Simulation summary

r2SCAN predicts that the 99Ru Mössbauer spectrum of AlRuCoMn (F-43m, cubic) has a Ru isomer shift relative to Ru metal of -0.15 mm/s, an eQV_zz(Ru) of -0.18 mm/s, a zz component of the Ru electric-field-gradient tensor in its principal axis system of -2.39 ×10²¹ V/m² and an asymmetry parameter η of the Ru EFG tensor of 0.00.
r2SCAN predicts that the 99Ru Mössbauer spectrum of Sn13Ru2 (P-1, triclinic) has a Ru isomer shift relative to Ru metal of -0.61 mm/s, an eQV_zz(Ru) of 0.19 mm/s, a zz component of the Ru electric-field-gradient tensor in its principal axis system of 2.43 ×10²¹ V/m² and an asymmetry parameter η of the Ru EFG tensor of 0.48.
r2SCAN gives the 99Ru Mössbauer spectrum of Sn3Ru2Ti3 (P-62m, hexagonal) a Ru isomer shift relative to Ru metal of -0.16 mm/s, an eQV_zz(Ru) of 0.19 mm/s, a zz component of the Ru electric-field-gradient tensor in its principal axis system of 2.40 ×10²¹ V/m² and an asymmetry parameter η of the Ru EFG tensor of 0.00.
r2SCAN predicts that the 99Ru Mössbauer spectrum of Ga2RuLa (Pnma, orthorhombic) has a Ru isomer shift relative to Ru metal of -0.37 mm/s, an eQV_zz(Ru) of 0.44 mm/s, a zz component of the Ru electric-field-gradient tensor in its principal axis system of 5.69 ×10²¹ V/m² and an asymmetry parameter η of the Ru EFG tensor of 0.38.
r2SCAN predicts that the 99Ru Mössbauer spectrum of Sr2Ru2Ge2N (C2/m) has a Ru isomer shift relative to Ru metal of -0.21 mm/s, an eQV_zz(Ru) of 0.12 mm/s, a zz component of the Ru electric-field-gradient tensor in its principal axis system of 1.55 ×10²¹ V/m² and an asymmetry parameter η of the Ru EFG tensor of 0.50.
r2SCAN gives the 99Ru Mössbauer spectrum of ZnRuY (Pnma, orthorhombic) a Ru isomer shift relative to Ru metal of -0.10 mm/s, an eQV_zz(Ru) of -0.32 mm/s, a zz component of the Ru electric-field-gradient tensor in its principal axis system of -4.17 ×10²¹ V/m² and an asymmetry parameter η of the Ru EFG tensor of 0.41.
r2SCAN gives the 99Ru Mössbauer spectrum of PtIr2RuLa8 (P2/m, monoclinic) a Ru isomer shift relative to Ru metal of 0.41 mm/s, an eQV_zz(Ru) of -0.49 mm/s, a zz component of the Ru electric-field-gradient tensor in its principal axis system of -6.39 ×10²¹ V/m² and an asymmetry parameter η of the Ru EFG tensor of 0.39.
r2SCAN gives the 99Ru Mössbauer spectrum of Ta3ReRu (P4/mmm) a Ru isomer shift relative to Ru metal of -0.03 mm/s, an eQV_zz(Ru) of -0.30 mm/s, a zz component of the Ru electric-field-gradient tensor in its principal axis system of -3.84 ×10²¹ V/m² and an asymmetry parameter η of the Ru EFG tensor of 0.00.
r2SCAN gives the 99Ru Mössbauer spectrum of GaRuMnV (P4mm, tetragonal) a Ru isomer shift relative to Ru metal of -0.28 mm/s, an eQV_zz(Ru) of -0.52 mm/s, a zz component of the Ru electric-field-gradient tensor in its principal axis system of -6.77 ×10²¹ V/m² and an asymmetry parameter η of the Ru EFG tensor of 0.00.
r2SCAN predicts that the 99Ru Mössbauer spectrum of W2Ni6Ru (C2/m) has a Ru isomer shift relative to Ru metal of 0.12 mm/s, an eQV_zz(Ru) of -0.48 mm/s, a zz component of the Ru electric-field-gradient tensor in its principal axis system of -6.21 ×10²¹ V/m² and an asymmetry parameter η of the Ru EFG tensor of 0.07.
r2SCAN gives the 99Ru Mössbauer spectrum of RuV2B2 (Cmmm, orthorhombic) a Ru isomer shift relative to Ru metal of 0.00 mm/s, an eQV_zz(Ru) of -0.22 mm/s, a zz component of the Ru electric-field-gradient tensor in its principal axis system of -2.90 ×10²¹ V/m² and an asymmetry parameter η of the Ru EFG tensor of 0.88.
r2SCAN gives the 99Ru Mössbauer spectrum of RuWTa3 (Cmcm, orthorhombic) a Ru isomer shift relative to Ru metal of 0.01 mm/s, an eQV_zz(Ru) of 0.14 mm/s, a zz component of the Ru electric-field-gradient tensor in its principal axis system of 1.78 ×10²¹ V/m² and an asymmetry parameter η of the Ru EFG tensor of 0.70.
r2SCAN gives the 99Ru Mössbauer spectrum of RuCr4V5 (P4/mmm, tetragonal) a Ru isomer shift relative to Ru metal of 0.13 mm/s, an eQV_zz(Ru) of -0.14 mm/s, a zz component of the Ru electric-field-gradient tensor in its principal axis system of -1.83 ×10²¹ V/m² and an asymmetry parameter η of the Ru EFG tensor of 0.00.
r2SCAN predicts that the 99Ru Mössbauer spectrum of InRuPa (C2/m, monoclinic) has a Ru isomer shift relative to Ru metal of -0.27 mm/s, an eQV_zz(Ru) of 2.07 mm/s, a zz component of the Ru electric-field-gradient tensor in its principal axis system of 26.8 ×10²¹ V/m² and an asymmetry parameter η of the Ru EFG tensor of 0.04.
r2SCAN gives the 99Ru Mössbauer spectrum of IrRuNb14 (Cmmm, orthorhombic) a Ru isomer shift relative to Ru metal of 0.01 mm/s, an eQV_zz(Ru) of 0.84 mm/s, a zz component of the Ru electric-field-gradient tensor in its principal axis system of 10.9 ×10²¹ V/m² and an asymmetry parameter η of the Ru EFG tensor of 0.30.
r2SCAN gives the 99Ru Mössbauer spectrum of Al3RuZr2 (R-3m, rhombohedral) a Ru isomer shift relative to Ru metal of -0.19 mm/s, an eQV_zz(Ru) of 0.34 mm/s, a zz component of the Ru electric-field-gradient tensor in its principal axis system of 4.42 ×10²¹ V/m² and an asymmetry parameter η of the Ru EFG tensor of 0.00.
r2SCAN gives the 99Ru Mössbauer spectrum of AlRuIrO6 (P-31c) a Ru isomer shift relative to Ru metal of -0.17 mm/s, an eQV_zz(Ru) of 0.25 mm/s, a zz component of the Ru electric-field-gradient tensor in its principal axis system of 3.20 ×10²¹ V/m² and an asymmetry parameter η of the Ru EFG tensor of 0.00.
r2SCAN gives the 99Ru Mössbauer spectrum of Ga3RhRu2 (Cmmm, orthorhombic) a Ru isomer shift relative to Ru metal of -0.62 mm/s, an eQV_zz(Ru) of -0.17 mm/s, a zz component of the Ru electric-field-gradient tensor in its principal axis system of -2.15 ×10²¹ V/m² and an asymmetry parameter η of the Ru EFG tensor of 0.10.
r2SCAN gives the 99Ru Mössbauer spectrum of PdRuO4 (P21/c) a Ru isomer shift relative to Ru metal of -0.15 mm/s, an eQV_zz(Ru) of 0.94 mm/s, a zz component of the Ru electric-field-gradient tensor in its principal axis system of 12.2 ×10²¹ V/m² and an asymmetry parameter η of the Ru EFG tensor of 0.78.
r2SCAN gives the 99Ru Mössbauer spectrum of MgRuSi (Pnma) a Ru isomer shift relative to Ru metal of -0.22 mm/s, an eQV_zz(Ru) of -0.59 mm/s, a zz component of the Ru electric-field-gradient tensor in its principal axis system of -7.61 ×10²¹ V/m² and an asymmetry parameter η of the Ru EFG tensor of 0.08.
r2SCAN predicts that the 99Ru Mössbauer spectrum of RuMg2La4Sr2O12 (P4/nmm, tetragonal) has a Ru isomer shift relative to Ru metal of -0.28 mm/s.
r2SCAN gives the 99Ru Mössbauer spectrum of Ru4FeSr10O20 (I4/m, tetragonal) a Ru isomer shift relative to Ru metal of -0.19 mm/s, an eQV_zz(Ru) of 0.28 mm/s, a zz component of the Ru electric-field-gradient tensor in its principal axis system of 3.59 ×10²¹ V/m² and an asymmetry parameter η of the Ru EFG tensor of 0.65.
r2SCAN+rVV10 gives the 99Ru Mössbauer spectrum of SrRu4Bi12 (Im-3) a Ru isomer shift relative to Ru metal of -0.61 mm/s, an eQV_zz(Ru) of 0.31 mm/s, a zz component of the Ru electric-field-gradient tensor in its principal axis system of 3.95 ×10²¹ V/m² and an asymmetry parameter η of the Ru EFG tensor of 0.00.
r2SCAN gives the 99Ru Mössbauer spectrum of ZnRu2La2 (C2/c, monoclinic) a Ru isomer shift relative to Ru metal of -0.15 mm/s, an eQV_zz(Ru) of -1.00 mm/s, a zz component of the Ru electric-field-gradient tensor in its principal axis system of -12.9 ×10²¹ V/m² and an asymmetry parameter η of the Ru EFG tensor of 0.87.
r2SCAN predicts that the 99Ru Mössbauer spectrum of SnPtRu2Sc4 (R-3m, rhombohedral) has a Ru isomer shift relative to Ru metal of -0.15 mm/s, an eQV_zz(Ru) of -0.06 mm/s, a zz component of the Ru electric-field-gradient tensor in its principal axis system of -0.75 ×10²¹ V/m² and an asymmetry parameter η of the Ru EFG tensor of 0.00.
r2SCAN predicts that the 99Ru Mössbauer spectrum of RuIr6Zn (P4/mmm) has a Ru isomer shift relative to Ru metal of -0.16 mm/s, an eQV_zz(Ru) of -0.06 mm/s, a zz component of the Ru electric-field-gradient tensor in its principal axis system of -0.84 ×10²¹ V/m² and an asymmetry parameter η of the Ru EFG tensor of 0.00.
r2SCAN gives the 99Ru Mössbauer spectrum of RuCoLa3 (P21/m, monoclinic) a Ru isomer shift relative to Ru metal of 0.10 mm/s, an eQV_zz(Ru) of 1.04 mm/s, a zz component of the Ru electric-field-gradient tensor in its principal axis system of 13.4 ×10²¹ V/m² and an asymmetry parameter η of the Ru EFG tensor of 0.81.
r2SCAN gives the 99Ru Mössbauer spectrum of Ru2NiZrB (P4/mmm, tetragonal) a Ru isomer shift relative to Ru metal of -0.22 mm/s, an eQV_zz(Ru) of 0.69 mm/s, a zz component of the Ru electric-field-gradient tensor in its principal axis system of 8.86 ×10²¹ V/m² and an asymmetry parameter η of the Ru EFG tensor of 0.73.
r2SCAN predicts that the 99Ru Mössbauer spectrum of La2RuRhP2O2 (P-4m2) has a Ru isomer shift relative to Ru metal of -0.38 mm/s.
r2SCAN predicts that the 99Ru Mössbauer spectrum of RuCoSr4O8 (Cmmm, orthorhombic) has a Ru isomer shift relative to Ru metal of 0.05 mm/s, an eQV_zz(Ru) of 0.27 mm/s, a zz component of the Ru electric-field-gradient tensor in its principal axis system of 3.46 ×10²¹ V/m² and an asymmetry parameter η of the Ru EFG tensor of 0.02.
r2SCAN predicts that the 99Ru Mössbauer spectrum of Ru2Rh9Pt (P4/mmm) has a Ru isomer shift relative to Ru metal of -0.08 mm/s, an eQV_zz(Ru) of -0.06 mm/s, a zz component of the Ru electric-field-gradient tensor in its principal axis system of -0.71 ×10²¹ V/m² and an asymmetry parameter η of the Ru EFG tensor of 0.00.
r2SCAN predicts that the 99Ru Mössbauer spectrum of SrCaRu2Si2 (P4mm) has a Ru isomer shift relative to Ru metal of -0.33 mm/s, an eQV_zz(Ru) of 0.74 mm/s, a zz component of the Ru electric-field-gradient tensor in its principal axis system of 9.58 ×10²¹ V/m² and an asymmetry parameter η of the Ru EFG tensor of 0.02.